Within HSE06 (partly with r²SCAN force constants) + T-matrix and Boltzmann transport, Be at the C position in 4H-carborundum (1×10²⁰ cm⁻³ defects of charge -2 on quasi-cubic C sites of the 4H lattice, at 300 K within the RTA, ignoring scattering by free carriers) (remark: the same calculation in r2SCAN missed its lab check on dopants that give free carriers; the defect's scattering is probably a little low; the change in the bonds probably reaches beyond the atoms calculated) is found to have a frequency below which phonons carry 50% of the heat of 3.8 THz and a phonon mean free path Λ corresponding to a normalized cumulative thermal conductivity of 50% of 1000 nm. A substitutional Bi dopant in Ge (germanium) (BTE-RTA, T = 300 K, q = +1, n_def = 1e20 cm⁻³, carrier-phonon scattering not included) was studied in PBEsol (partly with r²SCAN force constants) + T-matrix and Boltzmann transport (remark: the same calculation in r2SCAN missed its lab check on dopants that give free carriers; the host's gap nearly or wholly closes in this functional), where its frequency below which phonons carry 50% of the heat equals 0.94 THz and its phonon mean free path Λ corresponding to a normalized cumulative thermal conductivity of 50% equals 630 nm. Within PBEsol (partly with r²SCAN force constants) + T-matrix and Boltzmann transport, Cu on Al's site in zinc-blende AlAs (F-43m) (charge -2, no free-carrier scattering, 1e20 defects/cm³, 300 K, relaxation-time approximation) (remark: the same calculation in r2SCAN missed its lab check on dopants that give free carriers; the defect's scattering is probably a little low) is found to have a frequency below which phonons carry 50% of the heat of 1.5 THz and a phonon mean free path Λ corresponding to a normalized cumulative thermal conductivity of 50% of 380 nm. Ge on In's site in wurtzite InN (P63mc) (charge +1, no free-carrier scattering, 1e20 defects/cm³, 300 K, relaxation-time approximation) was studied in r²SCAN + T-matrix and Boltzmann transport (remark: this method missed its lab check on dopants that give free carriers; the defect's scattering is probably a little low), where its frequency below which phonons carry 50% of the heat equals 1.7 THz and its phonon mean free path Λ corresponding to a normalized cumulative thermal conductivity of 50% equals 390 nm. Within r²SCAN + T-matrix and Boltzmann transport, Li at the Si position in β-trisilicon tetranitride (#176) (BTE-RTA, T = 300 K, q = -3, n_def = 1e20 cm⁻³, carrier-phonon scattering not included) (remark: this method missed its lab check on dopants that give free carriers; the defect's scattering is probably a little low; this method makes the pure crystal's conductivity far too high) is found to have a frequency below which phonons carry 50% of the heat of 3.4 THz and a phonon mean free path Λ corresponding to a normalized cumulative thermal conductivity of 50% of 440 nm. Ta at the In position in InP (indium(III) phosphide) (BTE-RTA, T = 300 K, q = +2, n_def = 1e20 cm⁻³, carrier-phonon scattering not included) was studied in r²SCAN + T-matrix and Boltzmann transport (remark: this method missed its lab check on dopants that give free carriers; the defect's scattering is probably a little low), where its frequency below which phonons carry 50% of the heat equals 1.1 THz and its phonon mean free path Λ corresponding to a normalized cumulative thermal conductivity of 50% equals 390 nm. Within r²SCAN + T-matrix and Boltzmann transport, Sb at the Al position in AlN (aluminium nitride) (charge state 0, defect concentration 1×10²⁰ cm⁻³, T = 300 K, within the RTA) (remark: this method missed its lab check) is found to have a frequency below which phonons carry 50% of the heat of 6.6 THz and a phonon mean free path Λ corresponding to a normalized cumulative thermal conductivity of 50% of 48 nm. A substitutional Co dopant in Si (elemental silicon) (BTE-RTA, T = 300 K, q = +1, n_def = 1e20 cm⁻³, carrier-phonon scattering not included) was studied in r²SCAN + T-matrix and Boltzmann transport (remark: this method missed its lab check on dopants that give free carriers), where its frequency below which phonons carry 50% of the heat equals 1.7 THz and its phonon mean free path Λ corresponding to a normalized cumulative thermal conductivity of 50% equals 1300 nm. A substitutional Te dopant in C (carbon) (#227) (q = -1, S = 1/2, Te relaxed off-site, no electron-phonon scattering, defect density 1e20 cm⁻³, RTA at 300 K) was studied in r²SCAN + T-matrix and Boltzmann transport (remark: this method missed its lab check on dopants that give free carriers; leaves out scattering by the defect's spin or reorientation), where its frequency below which phonons carry 50% of the heat equals 8.9 THz and its phonon mean free path Λ corresponding to a normalized cumulative thermal conductivity of 50% equals 130 nm. Within PBEsol (partly with r²SCAN force constants) + T-matrix and Boltzmann transport, Ge at the Al position in α-aluminium oxide (#167) (BTE-RTA, T = 300 K, q = +1, n_def = 1e20 cm⁻³, carrier-phonon scattering not included) (remark: the same calculation in r2SCAN missed its lab check on dopants that give free carriers; the defect's scattering is probably a little low) is found to have a frequency below which phonons carry 50% of the heat of 4.4 THz and a phonon mean free path Λ corresponding to a normalized cumulative thermal conductivity of 50% of 48 nm. As at the O position in ZnO (zinc(II) oxide) (1 × 10²⁰ cm⁻³ neutral defects, each with 1 unpaired spin, at 300 K within the RTA) was studied in HSE06 (partly with r²SCAN force constants) + T-matrix and Boltzmann transport (remark: the same calculation in r2SCAN missed its lab check; leaves out scattering by the defect's spin or reorientation), where its frequency below which phonons carry 50% of the heat equals 2.6 THz and its phonon mean free path Λ corresponding to a normalized cumulative thermal conductivity of 50% equals 51 nm. Te at the Sb position in GaSb (gallium(III) antimonide) (BTE-RTA, T = 300 K, q = +1, n_def = 1e20 cm⁻³, carrier-phonon scattering not included) was studied in PBEsol (partly with r²SCAN force constants) + T-matrix and Boltzmann transport (remark: the same calculation in r2SCAN missed its lab check on dopants that give free carriers; the defect's scattering is probably a little low; the host's gap nearly or wholly closes in this functional), where its frequency below which phonons carry 50% of the heat equals 1.1 THz and its phonon mean free path Λ corresponding to a normalized cumulative thermal conductivity of 50% equals 430 nm. Within r²SCAN + T-matrix and Boltzmann transport, S at the As position in GaAs (gallium(III) arsenide) (BTE-RTA, T = 300 K, q = +1, n_def = 1e20 cm⁻³, carrier-phonon scattering not included) (remark: this method missed its lab check on dopants that give free carriers; the defect's scattering is probably a little low) is found to have a frequency below which phonons carry 50% of the heat of 1.7 THz and a phonon mean free path Λ corresponding to a normalized cumulative thermal conductivity of 50% of 200 nm. Within PBEsol (partly with r²SCAN force constants) + T-matrix and Boltzmann transport, Y at the Ga position in corundum-type gallia (charge state 0, defect concentration 1×10²⁰ cm⁻³, T = 300 K, within the RTA) (remark: the same calculation in r2SCAN missed its lab check) is found to have a frequency below which phonons carry 50% of the heat of 2.4 THz and a phonon mean free path Λ corresponding to a normalized cumulative thermal conductivity of 50% of 57 nm. Within PBEsol (partly with r²SCAN force constants) + T-matrix and Boltzmann transport, Mo at the B position in cubic boron monoarsenide (#216) (BTE-RTA, T = 300 K, q = -1, n_def = 1e20 cm⁻³, carrier-phonon scattering not included) (remark: the same calculation in r2SCAN missed its lab check on dopants that give free carriers; from a small supercell, whose images affect the defect strongly) is found to have a frequency below which phonons carry 50% of the heat of 3.5 THz and a phonon mean free path Λ corresponding to a normalized cumulative thermal conductivity of 50% of 180 nm. B at the Zn position in ZnSe (zinc(II) selenide) (BTE-RTA, T = 300 K, q = +1, n_def = 1e20 cm⁻³, carrier-phonon scattering not included) was studied in r²SCAN + T-matrix and Boltzmann transport (remark: this method missed its lab check on dopants that give free carriers; the defect's scattering is probably a little low), where its frequency below which phonons carry 50% of the heat equals 1.3 THz and its phonon mean free path Λ corresponding to a normalized cumulative thermal conductivity of 50% equals 140 nm. O on P's site in zinc-blende BP (F-43m) (charge +1, no free-carrier scattering, 1e20 defects/cm³, 300 K, relaxation-time approximation) was studied in r²SCAN + T-matrix and Boltzmann transport (remark: this method missed its lab check on dopants that give free carriers), where its frequency below which phonons carry 50% of the heat equals 3.6 THz and its phonon mean free path Λ corresponding to a normalized cumulative thermal conductivity of 50% equals 670 nm. Vanadium at the Hf position in baddeleyite-type hafnium dioxide (BTE-RTA, T = 300 K, q = +1, n_def = 1e20 cm⁻³, carrier-phonon scattering not included) was studied in r²SCAN + T-matrix and Boltzmann transport (remark: this method missed its lab check on dopants that give free carriers; the defect's scattering is probably a little low; the host's anharmonic force constants fit less well than usual), where its frequency below which phonons carry 50% of the heat equals 2.1 THz and its phonon mean free path Λ corresponding to a normalized cumulative thermal conductivity of 50% equals 36 nm. Al at an interstitial site in c-boron nitride (BTE-RTA, T = 300 K, q = +3, n_def = 1e20 cm⁻³, carrier-phonon scattering not included) was studied in PBEsol (partly with r²SCAN force constants) + T-matrix and Boltzmann transport (remark: the same calculation in r2SCAN missed its lab check on dopants that give free carriers; the defect's scattering is probably a little low), where its frequency below which phonons carry 50% of the heat equals 4.7 THz and its phonon mean free path Λ corresponding to a normalized cumulative thermal conductivity of 50% equals 780 nm. Sb at the Zn position in ZnInGaO4 (IGZO) (#160) (ordered host, 1×10²⁰ defects per cm³ in charge state +3, at 300 K, within the RTA, excluding free-carrier scattering) was studied in r²SCAN + T-matrix and Boltzmann transport (remark: this method missed its lab check on dopants that give free carriers; the defect's scattering is probably a little low; the real, disordered material conducts heat much less well), where its frequency below which phonons carry 50% of the heat equals 1.3 THz and its phonon mean free path Λ corresponding to a normalized cumulative thermal conductivity of 50% equals 280 nm. Mg at the Be position in bromellite (beryllia) (BTE-RTA, T = 300 K, q = -2, n_def = 1e20 cm⁻³, carrier-phonon scattering not included) was studied in HSE06 (partly with r²SCAN force constants) + T-matrix and Boltzmann transport (remark: the same calculation in r2SCAN missed its lab check on dopants that give free carriers; the defect's scattering is probably a little low), where its frequency below which phonons carry 50% of the heat equals 10 THz and its phonon mean free path Λ corresponding to a normalized cumulative thermal conductivity of 50% equals 23 nm. Within HSE06 (partly with r²SCAN force constants) + T-matrix and Boltzmann transport, Fe at an interstitial site in zinc-blende Ge0.5Si0.5 (host modeled as ordered, neutral charge state, 2S = 2, 1E20 defects/cc, temperature 300 K, relaxation-time approx.) (remark: the same calculation in r2SCAN missed its lab check; leaves out scattering by the defect's spin or reorientation; from a small supercell, whose images affect the defect strongly; the real, disordered material conducts heat much less well) is found to have a frequency below which phonons carry 50% of the heat of 1.7 THz and a phonon mean free path Λ corresponding to a normalized cumulative thermal conductivity of 50% of 830 nm. Within HSE06 (partly with r²SCAN force constants) + T-matrix and Boltzmann transport, B at the O position in MgO (magnesia) (q = +3, B relaxed off-site to a vacancy–interstitial-like geometry, no electron–phonon scattering, defect density 1e20 cm⁻³, T = 300 K, relaxation time approximation) (remark: the same calculation in r2SCAN missed its lab check on dopants that give free carriers; the defect's scattering is probably a little low) is found to have a frequency below which phonons carry 50% of the heat of 5.1 THz and a phonon mean free path Λ corresponding to a normalized cumulative thermal conductivity of 50% of 31 nm.